Computed values

BaKSb (space group P6₃/mmc, #194) by r2SCAN+rVV10 → net magnetization 0.0 μB/atom
LiGdAl4 (space group F-43m) by DFT (r2SCAN) → volume 19 A^3/atom